Computed values

Mg₆HgSe₃Te₄ (R3m, no. 160); r2SCAN meta-GGA; formation energy: -1.07 eV per atom
GaAl₃AsP₃ (P3m1, no. 156); SCAN+rVV10; formation energy: -0.63 eV per atom
Ga₅AlNP₅ (Cm, no. 8); DFT (PBEsol); formation energy: -0.35 eV per atom
BaLuCuSe3 (Cmcm); SG4; formation energy: -1.55 eV per atom
Ga3Al2AsSb4 (R3m); HSE06 hybrid DFT; formation energy: -0.28 eV per atom
NaCd₂InSe₄ (I-42m, no. 121); HSE06 hybrid DFT; formation energy: -0.84 eV per atom
InGaAl₃N₅ (R3m, no. 160); r²SCAN+D3(BJ) (remark: doubtful: it includes the strain energy of another functional's geometry); formation energy: -1.08 eV per atom
Ge5SSe3Te (R3m); PET-OMAD-S (machine-learned potential); formation energy: -0.21 eV per atom
CdHg₂Te₂Se (Cmc2₁, no. 36); optB88-vdW (remark: doubtful: it includes the strain energy of another functional's geometry); formation energy: -0.20 eV per atom
AgSn₃ (R-3m, no. 166); PET-OMat-S (machine-learned potential); formation energy: 0.08 eV per atom
TiTaMoIr (F-43m, no. 216); HSE06 hybrid DFT (remark: doubtful: it includes the strain energy of another functional's geometry); formation energy: -0.73 eV per atom
Zn3CdSSe2Te (Pm); r2SCAN meta-GGA; formation energy: -0.73 eV per atom
Cs2NaAsBr2Cl4 (I4/mmm); PET-MAD-S 1.6 (machine-learned potential); formation energy: -1.65 eV per atom
La2ZnNiSb2 (P-6m2); DFT-LDA (remark: doubtful: it includes the strain energy of another functional's geometry); formation energy: -0.78 eV per atom
K2NiF4-type Rb₂MgF₄ (I4/mmm, no. 139); vdW-DF2; formation energy: -3.51 eV per atom
KHg2InSe4 (I222); DFT (PBEsol); formation energy: -0.53 eV per atom
Ti₅NbAl₂C₄ (P3m1, no. 156); r²SCAN+SOC; formation energy: -0.90 eV per atom
HfV₂SiC₄ (P3m1, no. 156); RPA@r²SCAN; formation energy: 0.07 eV per atom
InAlO3 (P21/m); RPA@r²SCAN; formation energy: -2.58 eV per atom
InGa₂N₂Sb (Cm, no. 8); DFT (PBEsol); formation energy: -0.02 eV per atom
NbZr₄TiN₆ (P4mm, no. 99); r²SCAN+D3(BJ)-ATM; formation energy: -1.84 eV per atom
Hg₆Se₄TeS (Cm, no. 8); vdW-DF2 (remark: doubtful: it includes the strain energy of another functional's geometry); formation energy: 0.08 eV per atom
CsNaHgSe₂ (I-4m2, no. 119); HSE06 hybrid DFT; formation energy: -0.93 eV per atom
SrZnOS (strontium zinc oxysulfide) (P6₃mc, no. 186); BLYP (remark: doubtful: it includes the strain energy of another functional's geometry); formation energy: -2.05 eV per atom
Sn₂PtS₆ (P-3m1, no. 164); rVV10; formation energy: -0.48 eV per atom
ZrSn₂S₃Se₃ (P3m1, no. 156); r²SCAN+D3(BJ); formation energy: -0.94 eV per atom
NaLiO₂ (P-6m2, no. 187); r2SCAN meta-GGA; formation energy: -1.15 eV per atom
Cu₂VTe₂S₂ (Cmm2, no. 35); r2SCAN meta-GGA (remark: doubtful: it includes the strain energy of another functional's geometry); formation energy: -0.44 eV per atom
HfZr₄TiN₆ (P4mm, no. 99); HSE06 hybrid DFT (remark: doubtful: it includes the strain energy of another functional's geometry); formation energy: -1.80 eV per atom
AgAl₂AsSe₂ (I-4m2, no. 119); vdW-DF-C09; formation energy: -0.51 eV per atom
Pt₃S₂SeOTe₂ (Cm, no. 8); DFT (PBEsol); formation energy: -0.34 eV per atom
Na₂YBiTe₄ (P2/m, no. 10); PET-MAD-S 1.6 (machine-learned potential); formation energy: -1.13 eV per atom